When triclinic YPSe2S2 [P-1, triclinic] is calculated with r2SCAN and r2SCAN+rVV10, the maximum polar LO phonon wavenumber is 611 1/cm.
When trigonal ordered MgSe0.5S0.5 [P3m1, trigonal] is calculated with r²SCAN, the maximum polar LO phonon wavenumber is 396 1/cm.
When Nd2O3 [Ia-3] is calculated with r²SCAN, the maximum polar LO phonon wavenumber is 567 1/cm.
Experiment gives ZnTe (F-43m) a zone-centre LO phonon of 210 cm⁻¹ (zincblende, 298 K). We ran r2SCAN and r2SCAN+rVV10 on ZnTe and found that its maximum polar LO phonon wavenumber is 207 1/cm.
We ran r2SCAN and HSE06 on monoclinic Zr2Gd2O7 [C2/m, monoclinic] and found that its maximum polar LO phonon wavenumber is 893 1/cm.
We ran r²SCAN on monoclinic Pb2C2O4Cl2 [C2/m, monoclinic] and found that its maximum polar LO phonon wavenumber is 1731 1/cm.
When monoclinic PdMgY2O6 [P2_1/c, monoclinic] is calculated with r²SCAN, the maximum polar LO phonon wavenumber is 688 1/cm.
When tetragonal MoTiCrO6 [P4_2nm, tetragonal] is calculated with r2SCAN+U and HSE06, the maximum polar LO phonon wavenumber is 809 1/cm.
We ran r2SCAN and r2SCAN+rVV10 on rhombohedral TmTlSe2 [R-3m, rhombohedral] and found that its maximum polar LO phonon wavenumber is 202 1/cm.
We ran r2SCAN and r2SCAN+rVV10 on triclinic S4I2O15 [P1, triclinic] and found that its maximum polar LO phonon wavenumber is 1448 1/cm.
Experimentally, ZrO2 (fluorite, Fm-3m) has a zone-centre LO phonon of 680 cm⁻¹. When polar orthorhombic ZrO2 is calculated with r²SCAN, the maximum polar LO phonon wavenumber is 792 1/cm.
When monoclinic V2ScO6 [Cm, monoclinic] is calculated with r2SCAN+U and HSE06, the maximum polar LO phonon wavenumber is 1065 1/cm.
We ran r²SCAN on Sr2Al2GeO7 [P21] and found that its maximum polar LO phonon wavenumber is 903 1/cm.
When orthorhombic Mg2Ba2B2TeO10 [Cmce, orthorhombic] is calculated with r²SCAN, the maximum polar LO phonon wavenumber is 1405 1/cm.
We ran r²SCAN on rhombohedral B4C [R-3m, rhombohedral] and found that its maximum polar LO phonon wavenumber is 1783 1/cm.
We ran r²SCAN on tetragonal UCs2O4 [I4/mmm, tetragonal] and found that its maximum polar LO phonon wavenumber is 757 1/cm.
When monoclinic Bi3SbTe6 [P2_1/m, monoclinic] is calculated with r2SCAN and r2SCAN+rVV10, the maximum polar LO phonon wavenumber is 166 1/cm.
We ran r²SCAN on monazite-type LaAsO4 and found that its maximum polar LO phonon wavenumber is 911 1/cm.
We ran r²SCAN on triclinic Ca5As3O12F apatite and found that its maximum polar LO phonon wavenumber is 903 1/cm.
When KGd(CO3)2 [C2/c] is calculated with r2SCAN and HSE06, the maximum polar LO phonon wavenumber is 1650 1/cm.
We ran r²SCAN on half-Heusler HfRhAs [F-43m] and found that its maximum polar LO phonon wavenumber is 240 1/cm.
We ran r2SCAN and r2SCAN+rVV10 on hexagonal AlCa3Na3Sb4 [P6_3mc, hexagonal] and found that its maximum polar LO phonon wavenumber is 325 1/cm.
When rhombohedral GeSe [R3m, rhombohedral] is calculated with r²SCAN, the maximum polar LO phonon wavenumber is 211 1/cm.
We ran r²SCAN on orthorhombic Nb3NaO8 [Ibam, orthorhombic] and found that its maximum polar LO phonon wavenumber is 863 1/cm.